DFT results

Compound	Symmetry	Case	Method	Result
orthorhombic ZnAlON	Pca21, No. 29	-	r2SCAN meta-GGA	elastic constant (C44) 55.7 GPa; elastic constant (C55) 61.3 GPa; elastic constant (C66) 64.4 GPa
trigonal BaCa2O3	P-3m1, No. 164	electron transport	r2SCAN+SOC	Seebeck coefficient at 900 K (doping 1e+18 per cm³) -687 μV/K; Seebeck coefficient at 900 K (doping 1e+19 per cm³) -489 μV/K; Seebeck coefficient at 900 K (doping 1e+20 per cm³) -294 μV/K; Seebeck coefficient at 900 K (doping 1e+21 per cm³) -120 μV/K